DFT results

Q: What does r2SCAN+rVV10 give for C2H2N6 (P21/c)?
A: The magnetic moment per atom is 0.00 Bohr magnetons per atom.

Q: What does RPBE give for a (110)-oriented GaAs surface?
A: The RPBE-calculated hydrogen adsorption energy ΔE_H* is 0.79 eV.

Q: What does r2SCAN+rVV10 give for a (001)-oriented AcNbO4 surface (I41/a)?
A: The electron affinity Eea calculated with a semilocal XC functional is 2.17 eV and the ionization energy (IE) calculated with a semilocal XC functional is 7.11 eV.

Task: estimate the r2SCAN result for SnGeO4 (P21/c).
Answer: shear modulus of elasticity 118 GPa and Young's modulus of elasticity 301 GPa

Task: estimate the r2SCAN+rVV10 result for a (101)-oriented Sc5SbTe5 surface (C2/m).
Answer: WF 3.85 eV

Q: What does r2SCAN with independent particles and HSE06's gap, where absorption reaches 1 per μm give for Al4Ge2O8(OH)F3 (Pc) (gap: HSE06, wavelength: 589, thickness: 500) (remark: 0.32 eV above the gap)?
A: The absorption onset (α = 1 μm⁻¹) is 6.61 eV.

Q: What does r2SCAN give for Ca2Au9Zn3 (C2/c)?
A: The ρ is 13.01 g/cm3, the energy relative to competing phases is -11 meV atom⁻¹, the cohesive energy of the solid is 3.30 eV per atom and the total DOS at the Fermi energy is 0.28 per eV per atom.

Task: estimate the r2SCAN result for RhPt3Si8 (Pm-3m).
Answer: heat of formation -0.47 eV per atom

Q: What does HSE06, as a correction to r2SCAN+rVV10 give for a (100)-oriented orthorhombic LaYO3 surface (Pnma)?
A: The ionization energy of the lowest-energy surface (HSE06) is 6.43 eV and the HSE06 electron affinity is 0.11 eV.

Q: What does r2SCAN+rVV10 give for Li2Mn3I8 (R-3m)?
A: The magnetic moment per atom is 0.00 Bohr magnetons per atom.

Task: estimate the r2SCAN+rVV10 result for La2PSe (R-3m).
Answer: volume per atom 27.9 Å^3/atom

Task: estimate the r2SCAN result for a (101)-oriented TiCoPt surface (I4mm).
Answer: specific surface energy 2.22 J/m^2

Q: What does r2SCAN give for interstitial C in Ga2MoO6 (P42/mnm)?
A: The volume change on inserting one C atom is 17.3 Å^3 and the change in the cell's net magnetic moment due to a single carbon interstitial is 2 μB.

Task: estimate the HSE06 result for La4RuSi5O18 (P1).
Answer: calculated band gap Eg 2.72 eV

Task: estimate the HSE06 with spin-orbit coupling where it matters, over all directions result for Cs6Cr2O7 (P21/c) (carriers: electrons) (remark: without spin-orbit coupling).
Answer: conduction-band effective mass 0.63 m_0

Task: estimate the r2SCAN result for TiRhZn (P-3m1).
Answer: shear modulus of elasticity 50 GPa and Young's modulus of elasticity 137 GPa

Task: estimate the DD-RSH-CAM result for Ag2GaBSe4 (I-4).
Answer: calculated fundamental gap at the DD-RSH-CAM level 2.35 eV

Task: estimate the vdW-DF-cx result for Nb2PtTe6 (P-31m).
Answer: heat of formation -0.25 eV per atom

Task: estimate the r2SCAN result for a (130)-oriented Zr3InN surface (Cmcm).
Answer: specific surface energy 1.67 J/m^2

Task: estimate the r2SCAN result for NaLi6Au5 (Immm).
Answer: mean E_vac for a set of vacancies 0.33 eV

Task: estimate the r2SCAN result for ScMn4P2 (P42/mnm).
Answer: K0 97 GPa

Task: estimate the r2SCAN result for the (101) surface of BaIn4 (I4/mmm).
Answer: specific surface energy 0.59 J/m^2

Task: estimate the r2SCAN result for BaMg4Si2 (P42/mnm).
Answer: ρ 2.90 g/cm3, energy relative to competing phases 54 meV atom⁻¹, cohesive energy of the solid 2.85 eV per atom and total DOS at the Fermi energy 0.35 per eV per atom

Q: What does spin-polarised G0W0 from HSE06 (with r2SCAN+U's spin-orbit coupling added) give for TaVO4 (I41md) (start: HSE06)?
A: The SOC-corrected G₀W₀ bandgap (HSE06 starting point) is 2.71 eV, the CBM spin splitting (G0W0+SOC, HSE06 starting point) is 0.34 eV and the offset of the lowest unoccupied d level above the conduction band edge from HSE06-based G₀W₀ including spin-orbit coupling is 0.00 eV.

Task: estimate the derived from HSE06, and from the study of doping limits (r2SCAN, against HSE06's band edges) result for Mg2SnGeP4 (I-4).
Answer: Fermi energy range ΔEF between the two doping limits 1.21 eV

Q: What does r2SCAN give for Hf3BSe3 (P21/m)?
A: The heat of formation is -1.34 eV per atom.

Q: What does r2SCAN+U give for FeGeSbO6 (P-31c)?
A: The ρ is 6.09 g/cm3 and the energy relative to competing phases is 72 meV atom⁻¹.

Q: What does r2SCAN give for a (11-20)-oriented Sc3Cu2Ga surface (P-3m1) (remark: on (11−20), O next to Sc, H to Cu and Sc)?
A: The r2SCAN E_act for H2O_ads dissociation is 0.03 eV, the r²SCAN co-adsorption energy of adjacent H2O fragments is -3.57 eV and the r²SCAN transition state energy for dissociative chemisorption of H2O is -1.125 eV.

Task: estimate the the study of a defect (r2SCAN, against HSE06's band edges) result for an interstitial cobalt atom (Co_{i}) in Ca2ZrO4 (Pbam).
Answer: ΔEf of the defect at midgap under optimal growth conditions for its formation 3.18 eV and formation energy of the interstitial with the Fermi level at midgap, referenced to the pure element 3.18 eV

Q: What does r2SCAN give for MgCdSe2 (P-4m2)?
A: The calculated minimum direct energy gap is 2.05 eV.

Q: What does r2SCAN give for TaCuAl (Amm2)?
A: The volume per atom is 14.3 Å^3/atom.

Q: What does r2SCAN give for the (010) surface of ZnAlAsS (Pmn21)?
A: The ionization potential (IP) is 5.28 eV.